{"formula": "RuZrSi", "sg": "No. 9", "case": "Ru_Zr (q = 0) (11-fold site), periodic cell with 36 atoms", "xc": "optB88-vdW", "remark": "doubtful: the average over energy may be far from the value at the Fermi level itself, and can even change the other way", "mean density of states in a window of roughly ±0.4 eV centred on EF [states/eV per atom]": 0.467}